Simulation summary

| compound | space group | system | method | remark | result |
|---|---|---|---|---|---|
| amorphous HfO2 on an amorphous SiO2 substrate | - | Hf atom (bonded to 6 O at 2.01 to 2.46 Å; 6.0 Å into the amorphous HfO2 from the interface) in a stack | PBEsol ΔSCF on HSE06 geometries | atoms' shifts narrowly missed their lab check; one small model of the interface; the frozen core made Hf's shifts 21% too large in test molecules | core-level Hf 4f binding-energy shift (relative to the mean line inside the amorphous HfO2) 0.17 eV; initial-state part of the Hf 4f shift (relative to the mean line inside the amorphous HfO2) 0.20 eV; final-state (screening) part of the Hf 4f shift (relative to the mean line inside the amorphous HfO2) -0.03 eV |
| monoclinic hafnium oxide | P21/c | Hf-site Li (Li_Hf), charge -1, atom: Hf with 6 O at 2.04 to 2.20 Å, 3.7 Å from the defect | HSE06 ΔSCF on r²SCAN geometries | such values missed their lab check, which had only other elements; the frozen core may make Hf's shifts 10 to 20% too large | core-level Hf 4f binding-energy shift (relative to the perfect crystal) -0.06 eV |
| ordered Hf0.5Zr0.5O2 | Pc | Ga–H defect pair (Ga_Hf–H_i), polar orthorhombic phase, Hf and Zr in alternate (001) planes, charge -2, atom: Hf with 1 H at 1.98 Å and 7 O at 2.06 to 2.47 Å, 2.0 Å from the defect | r²SCAN ΔSCF | such values missed their lab check, which had only other elements; the frozen core may make Hf's shifts 10 to 20% too large | core-level Hf 4f binding-energy shift (relative to the perfect crystal) -0.44 eV; initial-state part of the Hf 4f shift (relative to the perfect crystal) -0.28 eV; final-state (screening) part of the Hf 4f shift (relative to the perfect crystal) -0.16 eV |